Calculated properties

With r2SCAN meta-GGA, we obtain for Mg3MnS4 (space group #215) a CBM effective mass of 1.30 m0. With r2SCAN meta-GGA, we obtain for Rb3H2(BH4) (space group #36) a m_e* along a of 0.98 m0, a m_e* along c of 1.0 m0 and an electron m* (∥ b) of 3.1 m0. With r²SCAN+rVV10, we obtain for Ba4IrPt (space group #15) a Ba 5d partial density of states at the Fermi level per eV per Ba atom of 0.64, an Ir 5d partial density of states at the Fermi level per eV per Ir atom of 0.17 and a Pt 5d partial density of states at the Fermi level per eV per Pt atom of 0.054. With r2SCAN meta-GGA, we obtain for LaNi9Ge2 (space group #141) a shortest Ni–Ge bond length of 2.36 Å and a shortest La–Ni bond length of 3.08 Å.